Computed values

vdW-DF3-opt2 run on Ti₂PtNi₂ (#127) finished: computed bandgap energy = 0.00 eV
DFT-PBEsol run on BaAgBi (100) surface (#129), 7.5 Å thick finished: conduction band minimum below the vacuum level = 3.18 eV
DFT-r2SCAN run on Bi₃Se₃O (#176), F_{O}, 1 of 4 replaced finished: lattice parameter a = 8.687 Å, c lattice constant = 6.123 Å, mean dopant–neighbour distance over the 3 closest atoms = 2.437 Å, volume change per atom = 0.084 %
DFT-r2SCAN run on Ir₂CuO₆ (#136) finished: density of states within about 0.4 eV of the Fermi energy = 0.662 states/eV per atom
mBEEF run on BaCaAl₄Se₄Te₄ (#21) finished: V/N = 31.8 Å^3/atom
DFT-r2SCAN run on SnGe (P-4m2), Mn substituting for Sn (site 1 of 2), 1 in 16 finished: substitutional energy = 0.83 eV
DFT-PBEsol run on Mo₂Ru₃Co₂ (#156), Ti_{Mo} (site 1 of 4), 25% Ti substitution finished: density of states within about 0.4 eV of the Fermi energy = 1.055 states/eV per atom, spin polarization around the Fermi energy = -8.93 %, highest spin moment of any atom = 1.546 Bohr magnetons
DFT-r2SCAN run on Zr₂PtGe₂ (001) surface (#12), 17.4 Å thick finished: surface formation energy = 1.77 J m⁻²
DFT-HSE06 run on LaPdGeP (100) surface (#129), 8.3 Å thick finished: work function φ = 3.72 eV
r²SCAN+rVV10 run on CsNbP2O8 (C2/m), S substituting for O (site 3 of 3), 1 in 24 finished: computed largest eigenvalue gap in the neighborhood of the Fermi level = 2.443 eV, computed ε(lowest unoccupied) − ε(highest occupied) = 2.443 eV
r²SCAN+SOC run on ordered Ba₀.₅Sr₀.₅F (112̄0) surface (#166), 11.0 Å thick finished: density of states within about 0.2 eV of the Fermi energy = 0.280 states/eV per atom
WC run on SrNi₂ZnF₈ (100) surface (#65), 10.2 Å thick finished: conduction band minimum below the vacuum level = 6.45 eV